{"formula": "elementary step H₂O* → OH* + H* on Mo(110) precovered with 2.3 cyclopentadienyl groups per nm²", "case": "surface cell area 1.75 nm²", "xc": "rev-vdW-DF2", "remark": "not checked against measurements", "reaction energy for separately adsorbed reactants and products [eV]": -1.37}
{"formula": "CH₃CH₂C(O)CHCHCHC(ads) → CH₃CH₂C(O)CHCCHC(ads) + H(ads) on the Ru(0001) surface", "xc": "optB88-vdW//rev-vdW-DF2", "remark": "not checked against measurements", "reaction energy for separately adsorbed reactants and products [eV]": -0.23}